KNbO₃–Ba₀.₅Sr₀.₅Hf₀.₇₅Ti₀.₂₅O₃ heterointerface grown on Ba₀.₅Sr₀.₅Hf₀.₇₅Ti₀.₂₅O₃(001) / a dielectric-dependent hybrid+SOC (remark: this method failed a lab check: barrier for electrons) / electron barrier from the first layer into the second 1.347 eV
tetragonal InGaAs₂(100) [zincblende (110)] on cubic CdS(110) / r2SCAN+rVV10 with dielectric-dependent hybrid r2SCAN band edges (remark: not checked against measurements) / valence offset (film less substrate) 1.68 eV / conduction offset (film less substrate) -0.34 eV
orthorhombic GeSe(001) deposited on tetragonal CdZnTe₂(100) [zincblende (110)] / r2SCAN+rVV10 / work of separation 0.26 J/m² / shortest distance across 2.48 Å / interface dipole -0.02 eV
Os(0001) on Si3N4(10−10) (β-silicon nitride structure) / r2SCAN+rVV10 (remark: this method failed its lab check) / work of separation 2.49 J/m² / work of adhesion (at most twice the metal's surface energy) 2.49 J/m² / contact angle 108 degrees
Ag(001) on Ta3N5(110) (pseudobrookite structure) / r2SCAN+rVV10 with HSE06 band edges / electron barrier 0.32 eV
interface between HfGa₂ and GaAs(100) / r2SCAN with HSE06 band edges (remark: this method failed its lab check) / electron barrier 0.47 eV / hole barrier 0.75 eV
4H-SiC–amorphous BN₀.₁₄O₁.₂₉ interface / r2SCAN with hybrid band edges (remark: a learned potential made the glass; this method failed a lab check: barrier for electrons) / electron barrier 3.35 eV
rock-salt NbN(100) deposited on Co2Si-type Ni₂Ge(001) / r2SCAN+rVV10 / work of separation 2.78 J/m² / shortest distance across 1.91 Å / contact potential -1.66 eV
tetragonal SrGa₄(112) deposited on cubic HfRu(100) / r2SCAN+rVV10 / work of separation 3.73 J/m² / shortest distance across 2.53 Å / contact potential -0.16 eV
hexagonal Zr₅Si₃(10-10) deposited on orthorhombic PrScO₃(100) / r2SCAN+rVV10 (remark: this method failed a lab check: work of separation) / work of separation 2.34 J/m²
interface between Cu₂Sb and GaN(10-10) / DFT-r2SCAN / interface energy 1.53 J/m²
interface between Mg₂Au and Si(100) / DFT-r2SCAN / interface energy 0.86 J/m²
interface between Ru₂Si and Si(111), with Ga segregated at the interface / r2SCAN with HSE06 band edges (remark: this method failed its lab check) / electron barrier 0.71 eV / hole barrier 0.40 eV
Im-3m Fe(100) on I4/mcm SrS2(112) / r2SCAN+rVV10 (remark: this method failed a lab check: work of separation) / work of separation 2.38 J/m²
Al(001) on YOF(0001) (rhombohedral oxyfluoride structure) / r2SCAN+rVV10 (remark: this method failed a lab check: a work of adhesion's change between two substrates) / work of separation 0.33 J/m² / work of adhesion (at most twice the metal's surface energy) 0.33 J/m² / contact angle 137 degrees
interface between Mo₂B and AlSb(001) / DFT-r2SCAN / interface energy 1.71 J/m²